First-principles data

Ga$_{5}$AlN$_{3}$Sb$_{3}$(010) slab (Cm), 11.1 Å thick by HSE06 → EA 3.7 eV
Mg$_{2}$GeO$_{4}$(001) slab (Fddd), 13.5 Å thick by vdW-DF2 → EA 4.2 eV
InGa$_{2}$PSb$_{2}$(010) slab (Cm), 4.2 Å thick by HSE06 → EA 3.5 eV
CuC$_{4}$N$_{2}$H$_{4}$Cl$_{2}$, neutral C antisite on the N site in a sheet, 26-atom host supercell by TASK → EA 4.8 eV
Li2ZnSi (P63/mmc), (0001) surface, 4.1 Å film by r2SCAN+D3(BJ) → EA 1.7 eV
lead cadmium zinc selenide PbCd$_{2}$ZnSe$_{4}$ (Cm), (010) face, 6.4 Å thick by HSE06 → EA 3.4 eV
Pt2Se3Te (P2/m), sheet, 1 layer by rVV10 → EA 5.0 eV
LuScS$_{2}$Br$_{2}$ (Pmm2), 2D slab, 1L by rev-vdW-DF2 (remark: doubtful) → EA 4.6 eV
In$_{3}$GaTe$_{2}$Se$_{2}$ (Pm), 2D slab, 1L by LDA (remark: doubtful) → EA 4.8 eV
magnesium lead selenide MgPb$_{4}$Se$_{5}$ (C2/m), (100) face, 12.2 Å thick by WC → EA 3.3 eV
In$_{4}$GaP$_{4}$As(100) slab (I$\bar{4}$m2), 4.1 Å thick by PBEsol+D3 → EA 3.8 eV
RbHgF$_{2}$Br(110) slab (P2$_{1}$/m), 3.9 Å thick by PBEsol → EA 3.9 eV